Calculated properties

We ran ωB97M(2) with measured sublimation enthalpies on the reaction Mo(acac)3(g) + 6 O3(g) → Mo(s) + 9 CO2(g) + 6 CO(g) + 21/2 H2(g) (acac: acetylacetonate) (remark: the same calculation in ωB97M-V missed its lab check) and found that its reaction enthalpy at 298 K is -41.45 eV.
We ran ωB97M-V with measured sublimation enthalpies and rev-vdW-DF2's formation energy of the solid on the reaction Ni(iPr-amd)2(g) + 2 SiH3CH3(g) → NiSi2(s) + 2 CH3CH(CH3)NCCH2(g) + 2 CH3CN(g) + 2 C2H2(g) + 9 H2(g) (iPr-amd: N,N'-diisopropylacetamidinate) (remark: this method missed its lab check) and found that its reaction enthalpy at 298 K is 9.94 eV.